SrCa2Zn2Ga2 [R-3m], (11-20) surface, 11.2 Å film; LDA (remark: doubtful: it includes the strain energy of another functional's geometry); surface energy 1.1 J/m2